When a surface Ga atom (bonded to 4 O, and to N of the adsorbate; 2.6 Å below the adsorbate-free surface's top heavy atom) beside intact adsorbed N2H4 on non-crystalline InGaZnO4 carrying 6.9 OH per nm² of surface (coverage 0.86 per nm²) is calculated with PBEsol ΔSCF on r²SCAN+rVV10 geometries (remark: its lab check passed, but had no case like this; one small patch, and a learned potential made the glass; the surface is metastable, as it has a lower form), the XPS chemical shift of Ga 2p3/2 from the substrate component is 0.28 eV.
When a C atom (bonded to 2 H, C and S) of intact adsorbed BuSH on clean TiN(100) (coverage 0.86 per nm²) is calculated with r²SCAN on r²SCAN+rVV10 geometries, the Bader effective charge of carbon in the ground state is -0.07 e.